DFT results

crystal & symmetry & theory & V/N [Å³ per atom] \\
\hline
CdAlBiTe & R3m & PET-OMAD-S (machine-learned potential) & 32.9 \\
In$_{5}$N$_{2}$PAs$_{2}$ & R3m & DFT (r2SCAN) & 22.4 \\